First-principles data

Formula, Space group, Case, Functional, Remark, Result, measured
orthorhombic CsSrCl3, "Cmcm, no. 63", -, PBE, -, static dielectric constant 6.7, -
orthorhombic Sb2Se3, Pnma, "sheet, 1 layer", PBEsol+D3, -, calculated direct band gap 0.833 eV, "bulk Sb2Se3 (orthorhombic, Pnma): smallest direct gap = 1.17 eV (298 K)"
rhombohedral ordered Sn0.25Si0.75 (11-20), "R3m, no. 160", "hydrogen-terminated film, 6.1 Å thick", PBEsol, -, E_vac − E_VBM 4.79 eV, -
trigonal LuYO3 (11-20), "P3m1, no. 156", d_slab = 5.4 Å, PBE, -, E_vac − E_VBM 3.96 eV, -
tetragonal RbAlHf2O6, "P4/mmm, no. 123", -, SevenNet-l3i5+D3(BJ) (machine-learned potential), -, bulk modulus K 152 GPa, -
epsilon-FeSi, P213, "(001) surface, 8.8 Å film", r2SCAN, -, work function Φ 4.40 eV, -
InGaAl2O6, Cm, -, LDA, doubtful: the cell and its end members may not have kept one structure, energy relative to the composition-weighted average of GaAlO3 and InAlO3 in their C2/m forms 49.82 meV atom⁻¹, -
monoclinic GeSi2N4, "Pm, no. 6", "neutral nitrogen vacancy (site 7 of 8), 28-atom supercell", PBE, doubtful, net spin magnetization integrated over the cell 0.500 μ_B; maximum local spin moment 0.244 μ_B, -
open-framework Si (Si24), "Cmcm, no. 63", "(001) face, hydrogen-terminated film, 6.4 Å thick", AM05, -, E_vac − E_VBM 4.41 eV, -
monoclinic ordered BiSbSe1.5Te1.5, "Cm, no. 8", "tin replacing bismuth (next to 6 Se), 1 out of 6", PBEsol+D3, doubtful: it includes the strain energy of another functional's geometry, ΔE_sub 0.05 eV, -
3R-WS2, R3m, "sheet, 1 layer", PET-OMat-S+D3(BJ) (machine-learned potential), -, cleavage energy Ecl 0.51 J/m2, -
orthorhombic NaBF4 (001), -, d_slab = 10.3 Å, HSE06@PBE, -, E_vac − E_VBM 11.12 eV, -